DFT results

diamond-cubic Ge in Fd-3m, interstitial vanadium (V, which isn't a vacancy), at the measured lattice, charge +1, spin 2, about Td symmetry, nucleus: Ge with 4 Ge at 2.43 to 2.45 Å, 5.01 Å from the atom with the most spin, mean of 4 alike by r2SCAN on HSE06 geometries (remark: a mean over unlike nuclei or directions; the isotropic part lacks core polarization) => isotropic ⁷³Ge hyperfine coupling a -4.25 MHz, axial ⁷³Ge hyperfine coupling b (A∥ = a + 2b) -0.02 MHz